First-principles data

| Formula | Symmetry | System | Functional | Remark | Result |
|---|---|---|---|---|---|
| amorphous Al2O3 with 7.2 OH per nm² | - | reaction GaCl3 → GaCl2* + Cl*, 1.11 nm² cell | optB88-vdW//r²SCAN+rVV10 | r2SCAN+rVV10 missed its lab check on barriers; a higher saddle may lie on the way; includes a surface proton's move; one patch of a glass that a learned potential made; other bonds change too; the slab has a lower form | activation barrier (from the adsorbed state) 0.39 eV |
| Ni3S2 | R32 | r2SCAN structure | LAK | - | mean Fermi velocity 3.70 ×10⁵ m/s |
| amorphous InGaZnO4 (cooled at 3 K/ps) | - | In atom (neighbours O at 2.05, 2.09, 2.18, 2.21 and 2.30 Å; nearest metal In at 3.32 Å; 5.6 Å from the defect) at an O vacancy (charge +1; the missing O was bonded to 2 In and 1 Zn; nearest metals In at 2.0 Å, In at 2.1 Å, Zn at 2.1 Å, Ga at 2.9 Å and Zn at 3.4 Å) | HSE06 on r²SCAN geometries | a learned potential made the glass; this form is never the stable one in HSE06 | net s spin on the atom (in its PAW sphere) 0.005 electrons; net p spin on the atom (in its PAW sphere) 0.003 electrons; net d spin on the atom (in its PAW sphere) 0.001 electrons |
| gaseous MoF3 | - | name: molybdenum trifluoride | ωB97M-V//ωB97X-D3(BJ) | a ground state's spin is unsure | Mo 4d share of the extra electron's orbital in the relaxed anion 57 %; Mo 5s share of the extra electron's orbital in the relaxed anion 22 %; F 2p share of the extra electron's orbital in the relaxed anion 16 %; root-mean-square radius of the extra electron's orbital in the relaxed anion 1.6 Å |